Computed values

ordered CdS$_{0.5}$Se$_{0.5}$ (#141) was studied in PET-OMat-S (machine-learned potential), where its volume equals 22.3 Å3/atom. A Hf$_{\mathrm{Ca}}$ center in CaZnIn$_{5}$ (#123) (1 in 4) was studied in r2SCAN+SOC (remark: doubtful: it includes the strain energy of another functional's geometry), where its substitution energy equals 1.65 eV. Within r2SCAN meta-GGA, a Se$_{\mathrm{N}}$ center in Hf$_{5}$BN$_{4}$ (#87) (1 in 12) is found to have a D(E) averaged from about 0.4 eV below to about 0.4 eV above E$_{F}$ of 0.254 states/eV per atom. Fe4CoPdNi2 (I4mm) was studied in GGA-PBEsol, where its net magnetization equals 1.70 Bohr magnetons per atom. Within r2SCAN meta-GGA, a neutral Hf$_{\mathrm{Sn}}$ center in HfSnPtS$_{6}$ (#156) (36-atom cell) is found to have a computed largest energy gap near the Fermi level of 0.553 eV and a computed energy of the lowest unoccupied state relative to the highest occupied state of 0.553 eV. Within HSE06 hybrid DFT, a Cr$_{\mathrm{Nb}}$ center in Nb$_{2}$Cu$_{3}$Si (#194) (1 in 12) is found to have a D(E) averaged from about 0.4 eV below to about 0.4 eV above E$_{F}$ of 0.469 states/eV per atom, a spin polarization P close to the Fermi level of -5.77 %, a net μ$_{spin}$ per cell of 4.108 μ_B and a max. atomic spin moment m$_{s}$ of 3.918 μ_B. Within r2SCAN meta-GGA, the (110) facet of rutile molybdenum dioxide (#136) (6.5 Å film) is found to have an average nearest-neighbor distance ⟨d$_{NN}$⟩ of 1.942 Å, a separation of the film's two opposite outermost atomic planes of 5.914 Å and a min. internuclear distance of 1.877 Å. The (100) facet of CaB$_{2}$C$_{2}$ (#140) (8.0 Å film) was studied in GAM, where its CBM depth below vacuum equals 3.20 eV. The (11-20) surface of hexagonal La2O2S (P-3m1) (8.0 Å film) was studied in DFT-LDA, where its CBM depth below vacuum equals 2.00 eV. The (110) facet of VNbO$_{4}$ (#12) (7.3 Å film) was studied in r2SCAN meta-GGA, where its surface formation energy equals 0.81 J/m². Within r2SCAN+D3(BJ)-ATM, an In$_{\mathrm{Ge}}$ center in magnesium orthogermanate (#227) (1 in 8) is found to have a substitution energy of 3.34 eV. The (111) facet of RuIr$_{3}$ (#221) (4.4 Å film) was studied in r2SCAN meta-GGA, where its E$_{vac}$ − E$_{F}$ equals 5.35 eV. The (100) facet of Pd$_{4}$Au$_{3}$Sn (#139) (6.3 Å film) was studied in rev-vdW-DF2 (remark: doubtful: it includes the strain energy of another functional's geometry), where its surface formation energy equals 1.35 J/m². Y$_{2}$Sc$_{2}$CSb$_{2}$ (#139) was studied in r2SCAN meta-GGA, where its volume equals 22.6 Å3/atom. monoclinic V$_{6}$C$_{5}$ (#12) was studied in PET-MAD-S 1.6 (machine-learned potential), where its Hill shear modulus equals 143.9 GPa, its Young's modulus (Voigt–Reuss–Hill average) equals 352.4 GPa, its Voigt-Reuss-Hill Poisson ratio ν$_{VRH}$ equals 0.224, its longitudinal wave velocity of the polycrystalline aggregate equals 8.468 km/s, its polycrystalline transverse sound velocity equals 5.048 km/s and its θ$_{D}$ from the mean sound velocity equals 778.0 K. Pt$_{2}$Cu$_{3}$Al$_{2}$ (#160) was studied in EAM (force field) (remark: doubtful: it relaxed to a cell whose proportions differ from the given one's by over 8%), where its lowest zone-centre optic mode frequency (negative when imaginary) equals 35.38 cm-1.